Q: What does harmonic transition-state theory on RPBE//rev-vdW-DF2 give for the dissociation of adsorbed MoH into adsorbed Mo and H on Mo(111)?
A: The log10 of the forward rate coefficient in s⁻¹ at 200 °C is 10.5, the log10 of the forward rate coefficient in s⁻¹ at 300 °C is 11.0, the log10 of the forward rate coefficient in s⁻¹ at 400 °C is 11.3 and the log10 k_b (s⁻¹ per site, unit coverages) at 300 °C is 11.4.

Q: What does harmonic transition-state theory on optB88-vdW//rev-vdW-DF2 give for the reaction Al(C2H5)Cl* → AlCl* + C2H5* on Al/Ni-terminated NiAl(110) (remark: the same calculation in rev-vdW-DF2 missed its lab check on barriers)?
A: The log10 of the forward rate coefficient in s⁻¹ at 200 °C is 4.5, the log10 of the forward rate coefficient in s⁻¹ at 300 °C is 5.8, the log10 of the forward rate coefficient in s⁻¹ at 400 °C is 6.8 and the log10 k_b (s⁻¹ per site, unit coverages) at 300 °C is 10.6.

Task: estimate the harmonic transition-state theory on optB88-vdW//rev-vdW-DF2 result for CHCHC(ads) → CHC(ads) + CH(ads) on δ-Ni2Si(100) with Ni termination, axes b < a < c (remark: the same calculation in rev-vdW-DF2 missed its lab check on barriers).
Answer: log10 of the forward rate coefficient in s⁻¹ at 200 °C -5.8, log10 of the forward rate coefficient in s⁻¹ at 300 °C -2.4, log10 of the forward rate coefficient in s⁻¹ at 400 °C 0.1 and log10 k_b (s⁻¹ per site, unit coverages) at 300 °C 5.1

Task: estimate the harmonic transition-state theory on optB88-vdW//rev-vdW-DF2 result for CH4(a) → CH3(a) + H(a) on the Si-terminated (112) face of the tetragonal polymorph of WSi2 (remark: the same calculation in rev-vdW-DF2 missed its lab check on barriers).
Answer: log10 of the forward rate coefficient in s⁻¹ at 200 °C -4.7, log10 of the forward rate coefficient in s⁻¹ at 300 °C -2.1, log10 of the forward rate coefficient in s⁻¹ at 400 °C -0.3, log10 k_b (s⁻¹ per site, unit coverages) at 300 °C -7.4 and common logarithm of the reaction probability per molecule striking the surface from the gas at 300 °C -13.1

Q: What does harmonic transition-state theory on optB88-vdW//rev-vdW-DF2 give for CH3NC(CH3)NC* → CH2NC(CH3)NC* + H* on Ir(111) (remark: the same calculation in rev-vdW-DF2 missed its lab check on barriers)?
A: The log10 of the forward rate coefficient in s⁻¹ at 200 °C is 7.4, the log10 of the forward rate coefficient in s⁻¹ at 300 °C is 8.3, the log10 of the forward rate coefficient in s⁻¹ at 400 °C is 9.0 and the log10 k_b (s⁻¹ per site, unit coverages) at 300 °C is 4.7.

Q: What does harmonic transition-state theory on rev-vdW-DF2 give for the reaction CO* → C* + O* on Al-terminated θ-CuAl2(001) precovered with 10.9 O per nm² (periodic surface cell of 1.46 square nanometres) (remark: this method missed its lab check on clean surfaces' barriers; the surface itself rearranges; the layer rearranges into a higher form than its reference, and a lower one may exist; an adsorbed state may be short-lived; the layer has a lower arrangement that the search missed; the saddle has no imaginary mode on a rigid slab; may include a further rebuilding of the surface; the saddle is mainly another motion than the bond's breaking)?
A: The log10 of the forward rate coefficient in s⁻¹ at 200 °C is 7.3, the log10 of the forward rate coefficient in s⁻¹ at 300 °C is 8.2 and the log10 of the forward rate coefficient in s⁻¹ at 400 °C is 8.9.

Task: estimate the harmonic transition-state theory on rev-vdW-DF2 result for CH3N(CH2)CH3* → CH3N(CH)CH3* + H* on W(110) (remark: this method missed its lab check on barriers).
Answer: log10 of the forward rate coefficient in s⁻¹ at 200 °C 9.1, log10 of the forward rate coefficient in s⁻¹ at 300 °C 9.8, log10 of the forward rate coefficient in s⁻¹ at 400 °C 10.3 and log10 k_b (s⁻¹ per site, unit coverages) at 300 °C 4.5

Task: estimate the harmonic transition-state theory on rev-vdW-DF2 result for the reaction Co(CH3N(CH3)CH2CHN(CH3)CH3)Cl* → Co(CH3N(CH3)CH2CHN(CH3)CH3)* + Cl* on Co(0001) (remark: this method missed its lab check on barriers).
Answer: log10 of the forward rate coefficient in s⁻¹ at 200 °C 11.6, log10 of the forward rate coefficient in s⁻¹ at 300 °C 11.8, log10 of the forward rate coefficient in s⁻¹ at 400 °C 11.9 and log10 k_b (s⁻¹ per site, unit coverages) at 300 °C 9.9